{"compound": "amorphous SiO2 with 4.1 OH per nm²", "system": "bis(ethylcyclopentadienyl)ruthenium adsorbed on a full inhibitor layer of (dimethylamino)trimethylsilane (bound by SiMe3(NMe2) + H* → SiC3H9* + C2H7N; 2.8 per nm²), less one molecule per cell,, 1.45 nm² cell", "method": "r2SCAN+rVV10", "remark": "one patch of a glass that a learned potential made; the slab has a lower form", "shortest distance from the molecule's Ru to an inhibitor's H [Å]": 3.10, "height of the precursor's Ru above the undisturbed layer's top heavy atom [Å]": 1.3, "net Bader charge of the adsorbed molecule [e]": 0.01}
{"compound": "bare TiN(100) surface", "system": "bis(cyclopentadienyl)ruthenium adsorbed on a full inhibitor layer of butanethiol (bound by BuSH → C4H9S* + ½ H2; 5.6 per nm²), lateral cell area: 1.78 nm²", "method": "r2SCAN+rVV10", "remark": "the reference layer relaxed to a lower form", "shortest distance from the molecule's Ru to an inhibitor's H [Å]": 3.16, "height of the precursor's Ru above the undisturbed layer's top heavy atom [Å]": 3.6, "net Bader charge of the adsorbed molecule [e]": 0.01}
{"compound": "bare Ru(0001)", "system": "bis(cyclopentadienyl)ruthenium adsorbed on a full inhibitor layer of butanethiol (bound by BuSH → C4H9S* + ½ H2; 5.7 per nm²), 1.57 nm² cell", "method": "r2SCAN+rVV10", "shortest distance from the molecule's Ru to an inhibitor's H [Å]": 3.05, "height of the precursor's Ru above the undisturbed layer's top heavy atom [Å]": 3.0, "net Bader charge of the adsorbed molecule [e]": 0.02}
{"compound": "bare Mo(110)", "system": "bis(ethylcyclopentadienyl)ruthenium adsorbed on a full inhibitor layer of pyridine (bound by pyridine → C5H4N* + ½ H2; 4.6 per nm²), 1.54 nm² cell", "method": "r2SCAN+rVV10", "shortest distance from the molecule's Ru to an inhibitor's H [Å]": 3.00, "height of the precursor's Ru above the undisturbed layer's top heavy atom [Å]": 3.0, "net Bader charge of the adsorbed molecule [e]": 0.00}
{"compound": "bare Cu(111)", "system": "bis(ethylcyclopentadienyl)ruthenium adsorbed on a full inhibitor layer of benzotriazole (bound by benzotriazole → C6H4N3* + ½ H2; 4.7 per nm²), less one molecule per cell,, 1.48 nm² cell", "method": "r2SCAN+rVV10", "shortest distance from the molecule's Ru to an inhibitor's H [Å]": 3.04, "height of the precursor's Ru above the undisturbed layer's top heavy atom [Å]": 2.7, "net Bader charge of the adsorbed molecule [e]": 0.01}
{"compound": "non-crystalline InGaZnO4 with 6.9 surface OH groups per square nanometer", "system": "bis(ethylcyclopentadienyl)ruthenium adsorbed on a full inhibitor layer of butanethiol (bound by BuSH + OH* → C4H9S* + H2O; 5.2 per nm²), less one molecule per cell,, lateral cell area: 1.16 nm²", "method": "r2SCAN+rVV10", "remark": "one patch of a glass that a learned potential made; the slab has a lower form", "shortest distance from the molecule's Ru to an inhibitor's H [Å]": 3.00, "height of the precursor's Ru above the undisturbed layer's top heavy atom [Å]": 1.7, "net Bader charge of the adsorbed molecule [e]": 0.02}